Computed values

| compound | case | functional | remark | stable charge with the Fermi level at the VBM of GaN [e] | stable charge with the Fermi level at the CBM of GaN [e] |
|---|---|---|---|---|---|
| vacant N site close to the coherent, pseudomorphic Al₀.₅Ga₀.₅N/GaN(0001) interface | 3.5 Å into the Al0.5Ga0.5N from interface 1, the Ga face, (0001), of GaN against Al0.5Ga0.5N, at a site bonded to 2 Al + 2 Ga | r2SCAN | one site in one model; shallow levels aren't counted | 3 | 1 |
| H interstitial near the Al₂SiO₅/GaN(0001) interface | 1.8 Å into the amorphous Al2SiO5 from interface 1, the Ga face, (0001), of GaN against Al2SiO5, bonded to 1 O at charge +1, bonded to 1 Si at charge -1 | TASK | one site in one model; shallow levels aren't counted; includes a wider rearrangement of the stack; its depth differs with its charge | 1 | -1 |
| Ga vacancy near the interface of SiO₂ on polar GaN | 1.2 Å into the GaN from interface 2, the N face, (000-1), of GaN against SiO2, at a site bonded to 4 N | HISS | one site in one model; shallow levels aren't counted; the defect moves or rebonds away from this site; includes a wider rearrangement of the stack | 3 | -3 |
| Si dangling bond (backed by three N) after H addition, near the Si₃N₄/GaN(1-100) interface | 4.5 Å into the amorphous Si3N4 from interface 1 | TASK | one site in one model; shallow levels aren't counted; a lower structure may be missing | 2 | 0.00 |